Computed values

G0W0@r²SCAN + r²SCAN relaxation energies predicts that barium replacing gallium in CuAu-I Ga<sub>0.5</sub>Al<sub>0.5</sub>As (atomically ordered alloy) (remark: not converged with the cell's size; not checked against measurements) has a transition level above valence band (0/-1) of 0.79 eV.
HSE06 predicts that an Si atom at an interstitial site inside a suspended 2H-MoS<sub>2</sub> monolayer (remark: the same atoms are lower as another defect; such values missed their lab check) has a transition level above valence band (+1/0) of 0.31 eV, a transition level below conduction band (+1/0) of 1.91 eV, a transition level relative to the vacuum level (+1/0) of -6.07 eV, a transition level above valence band (0/-1) of 2.23 eV, a transition level below conduction band (0/-1) of -0.01 eV and a transition level relative to the vacuum level (0/-1) of -4.15 eV.
r²SCAN with HSE06 band edges gives niobium replacing hafnium in monoclinic HfO<sub>2</sub> [P2<sub>1</sub>/c, monoclinic] (remark: less sure for a partly filled d or f shell; the host's gap may be too narrow; this method missed its lab check) a transition level above valence band (+1/0) of 3.78 eV, a transition level below conduction band (+1/0) of 1.90 eV, a transition level above valence band (0/-1) of 4.39 eV and a transition level below conduction band (0/-1) of 1.29 eV.
HISS gives the complex formed by a substitutional tellurium impurity and a monovacancy in diamond cubic Si (net magnetization 1 μB (q = -1), 0 μB (q = -2)) (remark: it has rearranged away from the named sites; this method missed its lab check) a transition level above valence band (-1/-2) of 1.40 eV and a transition level below conduction band (-1/-2) of 0.02 eV.
HSE06 gives interstitial Co inside the layer in free-standing monolayer 1T-SnS2 (remark: the same atoms are lower as another defect; a charge between them is left out, and may be lower; such values missed their lab check) a transition level above valence band (+2/0) of 1.27 eV, a transition level below conduction band (+2/0) of 1.25 eV and a transition level relative to the vacuum level (+2/0) of -6.17 eV.
r²SCAN+rVV10 with HSE06 band edges gives the zinc interstitial in 2H-WSe<sub>2</sub> (remark: a lower state may be missing) a transition level above valence band (+2/+1) of 0.47 eV, a transition level below conduction band (+2/+1) of 1.03 eV, a transition level above valence band (+1/0) of 0.81 eV and a transition level below conduction band (+1/0) of 0.70 eV.
r²SCAN with HSE06 band edges predicts that Li on Si's site in α-quartz SiO2 [P3221] (remark: not converged with the cell's size; the host's gap may be too narrow; the carriers probably lie mostly on the host's atoms) has a transition level above valence band (+3/+2) of 1.37 eV and a transition level below conduction band (+3/+2) of 6.42 eV.
HSE06 gives the complex formed by oxygen replacing carbon and phosphorus replacing silicon in 4H-SiC (most favourable atomic arrangement for each defect charge) (remark: the pair may not be bound; not checked against measurements) a transition level above valence band (+3/+2) of 0.21 eV, a pressure coefficient of the transition level's height above the valence band (+3/+2) of 7 meV/GPa and a pressure coefficient of the transition level's depth below the conduction band (+3/+2) of -5 meV/GPa.
r²SCAN+rVV10 gives Ge_Sn point defect in unsupported puckered 2D SnS (remark: an unsure charge correction; such values missed their lab check) a transition level above valence band (+2/0) of -0.25 eV, a transition level below conduction band (+2/0) of 2.12 eV and a transition level relative to the vacuum level (+2/0) of -5.20 eV.
DD-r²SCAN gives a nitrogen antisite on the gallium site in wurtzite GaN (most favourable atomic arrangement for each defect charge) (remark: not checked against measurements) a transition level above valence band (+1/0) of 2.09 eV, a pressure coefficient of the transition level's height above the valence band (+1/0) of 11 meV/GPa and a pressure coefficient of the transition level's depth below the conduction band (+1/0) of 27 meV/GPa.
dielectric-dependent range-separated hybrid r²SCAN predicts that Mo_Zr in free-standing monolayer 1T-ZrSe<sub>2</sub> (remark: depends on the cell's size; such values missed their lab check) has a transition level above valence band (+1/0) of 0.29 eV, a transition level below conduction band (+1/0) of 1.54 eV and a transition level relative to the vacuum level (+1/0) of -6.21 eV.
r2SCAN predicts that lithium replacing zinc in InGaZnO<sub>4</sub> [P2/m, monoclinic] (cation-ordered cell, M = 1 μB at charge 0, M = 0 μB at charge -1) (remark: depends on the cell's size; this method missed its lab check) has a transition level above valence band (0/-1) of 0.09 eV and a transition level below conduction band (0/-1) of 1.70 eV.
HSE06 gives the complex formed by oxygen replacing nitrogen and the oxygen interstitial in β-Si<sub>3</sub>N<sub>4</sub> [P6<sub>3</sub>/m, hexagonal] (most favourable atomic arrangement for each defect charge) (remark: its two charges lie on unlike sites or axes; not checked against measurements) a transition level above valence band (-1/-3) of 5.56 eV, a pressure coefficient of the transition level's height above the valence band (-1/-3) of 10 meV/GPa and a pressure coefficient of the transition level's depth below the conduction band (-1/-3) of 4 meV/GPa.
r²SCAN with HSE06 band edges gives the magnesium interstitial in C [Fd-3m, cubic] (remark: the carriers may be the host's own; a lower state may be missing; an unsure finite-size correction; the host's gap may be too narrow) a transition level above valence band (+2/+1) of 2.26 eV and a transition level below conduction band (+2/+1) of 3.04 eV.
HSE06 predicts that arsenic replacing lead in Pb<sub>2</sub>ZrTiO<sub>6</sub> [R3m, rhombohedral] (site 3a, first coordination shell 9 × O, average site–O distance 2.77 Å) (remark: the host's gap is unsure; this method missed its lab check) has a transition level above valence band (+3/+1) of 0.46 eV, a transition level below conduction band (+3/+1) of 3.46 eV, a transition level above valence band (+1/0) of 3.25 eV and a transition level below conduction band (+1/0) of 0.68 eV.
HSE06 gives chromium replacing lithium in ferroelectric LiNbO<sub>3</sub> [R3c, rhombohedral] (remark: less sure for a partly filled d or f shell; the host's gap is unsure; this method missed its lab check) a transition level above valence band (+4/+3) of 1.05 eV, a transition level below conduction band (+4/+3) of 4.18 eV, a transition level above valence band (+3/+2) of 1.46 eV, a transition level below conduction band (+3/+2) of 3.77 eV, a transition level above valence band (+2/+1) of 4.40 eV and a transition level below conduction band (+2/+1) of 0.83 eV.
G0W0@r²SCAN + r²SCAN relaxation energies predicts that niobium replacing silicon in ZrSiO<sub>4</sub> [I4<sub>1</sub>/amd, tetragonal] (remark: less sure for a partly filled d or f shell; the host's gap may be too narrow; not converged with the cell's size; not checked against measurements) has a transition level above valence band (+1/0) of 5.22 eV.
HSE06 predicts that sulfur replacing oxygen in baddeleyite (ZrO<sub>2</sub>) (O site with Zr coordination number 3 and average bond distance 2.09 Å, supercell moment 1 μB for charge +1, 0 μB for charge 0) (remark: it has rearranged away from the named sites; one charge is never the lowest (negative U)) has a transition level above valence band (+1/0) of 1.61 eV and a transition level below conduction band (+1/0) of 3.68 eV.
HSE06 gives Te on O's site in beta-Ga2O3 [C2/m] (on the O site with 3 Ga neighbours at a mean 1.91 Å, net spin 1 μB at charge +1 and 0 μB at charge 0) (remark: one charge is never the lowest (negative U)) a transition level above valence band (+1/0) of 2.09 eV and a transition level below conduction band (+1/0) of 2.12 eV.
HSE06 predicts that indium replacing hafnium in ordered Hf<sub>0.5</sub>Zr<sub>0.5</sub>O<sub>2</sub> [Cmmm, orthorhombic] (remark: a lower state may be missing; a charge may not be stable; the carriers may be the host's own; the host's gap may be too narrow; not checked against measurements) has a transition level above valence band (+1/0) of 0.20 eV and a transition level below conduction band (+1/0) of 5.11 eV.
dielectric-dependent range-separated hybrid r²SCAN gives Ni on Pt's site in free-standing monolayer 1T-PtS2 (remark: a charge is only barely stable; such values missed their lab check) a transition level above valence band (+1/0) of 0.07 eV, a transition level below conduction band (+1/0) of 3.09 eV and a transition level relative to the vacuum level (+1/0) of -7.19 eV.
G0W0@r²SCAN + r²SCAN+rVV10 relaxation energies predicts that silicon replacing tungsten in tungstenite (WS<sub>2</sub>) [P6<sub>3</sub>/mmc, hexagonal] (remark: not converged with the cell's size; not checked against measurements) has a transition level above valence band (-1/-2) of 0.92 eV.